formula; system; theory; remark; result
amorphous In-Ga-O with In:Ga = 1:2; Ga atom (bonded to 4 O at 1.83 to 1.89 Å), pristine, quenched model 8; r2SCAN with semicore states; "such values missed their lab check; a learned potential made the glass"; gallium-71 quadrupolar coupling C_Q 24.7 MHz
amorphous In-Ga-O with In:Ga = 1:1; "Ga atom (bonded to 4 O; 2.76 Å from the defect) at an O vacancy (charge +2; the missing O was bonded to 3 Ga; nearest metals Ga at 2.2 Å, Ga at 2.2 Å, Ga at 2.8 Å, Ga at 2.9 Å and Ga at 3.5 Å)"; DFT (r2SCAN); "such values missed their lab check; a learned potential made the glass"; "gallium-71 quadrupolar coupling C_Q 16.8 MHz; EFG tensor asymmetry 0.11"
amorphous Ga2O3; "Ga atom (bonded to 4 O; to 5 O without the defect; 2.78 Å from the defect) at interstitial H (charge -1; as a hydroxyl; nearest metals Ga at 2.4 Å, Ga at 2.6 Å, Ga at 2.6 Å, Ga at 2.7 Å and Ga at 2.8 Å)"; DFT (r2SCAN); "such values missed their lab check; a learned potential made the glass; metals trap two of the electrons; includes a lasting rearrangement of the glass"; "gallium-71 quadrupolar coupling C_Q 7.9 MHz; EFG tensor asymmetry 0.46"
amorphous In-Ga-Zn oxide (In:Ga:Zn = 1:3:6); "Ga atom (bonded to 4 O; 3.28 Å from the defect) at an O vacancy holding one H (charge +1; as H on metal; the missing O was bonded to 2 Ga and 2 Zn; nearest metals Zn at 1.8 Å, Ga at 1.9 Å, Ga at 2.4 Å, Zn at 2.4 Å and Ga at 3.5 Å)"; HSE06 on r2SCAN geometries; "such values missed their lab check; a learned potential made the glass"; gallium-71 quadrupolar coupling C_Q -18.8 MHz
amorphous indium gallium zinc oxide with an atomic ratio of In:Ga:Zn = 1:4:1; "Ga atom (with a share of the trapped electrons; neighbours O at 1.89, 1.90 and 1.93 Å; nearest metal In at 2.76 Å; 2.39 Å from the defect) at interstitial H (charge -1; as a hydroxyl; nearest metals Ga at 2.4 Å, Zn at 2.4 Å, Ga at 2.5 Å, Ga at 2.5 Å and In at 2.8 Å)"; HSE06 on r2SCAN geometries; "such values missed their lab check; a learned potential made the glass; metals trap two of the electrons, and in HSE06 such forms are almost never as stable as charge +1"; "gallium-71 quadrupolar coupling C_Q -19.5 MHz; EFG tensor asymmetry 0.43"
amorphous Ga-Zn-O with Ga:Zn = 2:1; "Ga atom (bonded to 4 O; 3.05 Å from the defect) at an O vacancy (charge +2; the missing O was bonded to 2 Ga and 1 Zn; nearest metals Ga at 2.0 Å, Ga at 2.4 Å, Zn at 2.9 Å, Ga at 3.0 Å and Zn at 3.7 Å)"; LAK on r2SCAN geometries; "such values missed their lab check; a learned potential made the glass; includes a lasting rearrangement of the glass"; gallium-71 quadrupolar coupling C_Q -14.4 MHz
amorphous In-Ga-Zn oxide (In:Ga:Zn = 1:2:1); "Ga atom (bonded to 4 O; 3.59 Å from the defect) at an O vacancy holding one H (charge +1; as H on metal; the missing O was bonded to 1 In, 1 Ga and 1 Zn; nearest metals Zn at 2.0 Å, Ga at 2.0 Å, In at 2.9 Å, Ga at 3.1 Å and Ga at 3.2 Å)"; HSE06 on r2SCAN geometries; "such values missed their lab check; a learned potential made the glass"; gallium-71 quadrupolar coupling C_Q 9.4 MHz
amorphous In-Ga-O with In:Ga = 1:5; Ga atom (bonded to 4 O at 1.80 to 1.86 Å), pristine, quenched model 5; r2SCAN with semicore states; "such values missed their lab check; a learned potential made the glass"; gallium-71 quadrupolar coupling C_Q 11.5 MHz
amorphous indium gallium zinc oxide with an atomic ratio of In:Ga:Zn = 2:3:1; Ga atom (bonded to 5 O at 1.89 to 2.06 Å), pristine, quenched model 8; LAK on r2SCAN geometries; "such values missed their lab check; a learned potential made the glass; the sign means little, as η is near 1"; gallium-71 quadrupolar coupling C_Q -7.1 MHz
amorphous Ga-Zn-O with Ga:Zn = 5:1; "Ga atom (bonded to 5 O; 3.89 Å from the defect) at an O vacancy with one H 3.9 Å away (charge -1; as H on metal; the missing O was bonded to 2 Ga and 2 Zn; the metals nearest to the vacant site are Ga at 1.4 Å, Ga at 1.7 Å, Ga at 2.1 Å, Ga at 3.0 Å and Ga at 3.6 Å)"; LAK on r2SCAN geometries; "such values missed their lab check; a learned potential made the glass; metals trap two of the electrons"; gallium-71 quadrupolar coupling C_Q 13.6 MHz
amorphous InGaZnO4 (a-InGaZnO4); "Ga atom (bonded to 4 O; 2.55 Å from the defect) at interstitial H (charge -1; as a hydroxyl; nearest metals Ga at 2.6 Å, Ga at 2.7 Å, In at 2.9 Å, Ga at 3.0 Å and Ga at 3.4 Å)"; LAK on r2SCAN geometries; "such values missed their lab check; a learned potential made the glass; metals trap two of the electrons, and in HSE06 such forms are almost never as stable as charge +1; includes a lasting rearrangement of the glass; the sign means little, as η is near 1"; gallium-71 quadrupolar coupling C_Q 24.8 MHz
amorphous In-Ga-O with In:Ga = 2:1; Ga atom (bonded to 5 O at 1.87 to 2.02 Å), pristine, quenched model 8; r2SCAN with semicore states; "such values missed their lab check; a learned potential made the glass"; gallium-71 quadrupolar coupling C_Q -11.1 MHz
amorphous indium gallium zinc oxide with an atomic ratio of In:Ga:Zn = 3:2:1; "Ga atom (bonded to 4 O; 2.46 Å from the defect) at interstitial H (charge -1; as H on metal; nearest metals In at 1.8 Å, Ga at 2.5 Å, Zn at 2.7 Å, In at 3.0 Å and Ga at 3.1 Å)"; LAK on r2SCAN geometries; "such values missed their lab check; a learned potential made the glass; usually not the lowest form at this charge"; gallium-71 quadrupolar coupling C_Q 10.6 MHz
amorphous Ga-Zn-O with Ga:Zn = 1:1; "Ga atom (bonded to 4 O; 3.18 Å from the defect) at an O vacancy holding one H (charge +1; as H on metal; the missing O was bonded to 1 Ga and 2 Zn; nearest metals Zn at 1.6 Å, Zn at 1.9 Å, Ga at 2.8 Å, Ga at 3.2 Å and Ga at 3.4 Å)"; DFT (r2SCAN); "such values missed their lab check; a learned potential made the glass; includes a lasting rearrangement of the glass"; "gallium-71 quadrupolar coupling C_Q 21.3 MHz; EFG tensor asymmetry 0.45"
amorphous In-Ga-Zn oxide (In:Ga:Zn = 2:1:3); "Ga atom (bonded to 4 O; 3.80 Å from the defect) at an O vacancy holding one H (charge -1; as H on metal; the missing O was bonded to 1 In and 2 Zn; nearest metals Zn at 1.2 Å, In at 1.8 Å, Zn at 2.0 Å, Zn at 3.2 Å and Zn at 3.3 Å)"; HSE06 on r2SCAN geometries; "such values missed their lab check; a learned potential made the glass; it may ionize in a larger cell; metals trap two of the electrons, and in HSE06 such forms are almost never as stable as charge +1"; gallium-71 quadrupolar coupling C_Q -12.6 MHz